Calculated properties

CCSD(T)//ωB97X-D3(BJ) gives the gas-phase electron–GeBr4 collision process yielding the GeBr3⁺ fragment ion, a neutral Br atom and 2 free electrons (remark: not checked against measurements) a thermochemical threshold energy at 0 K of 11.15 eV.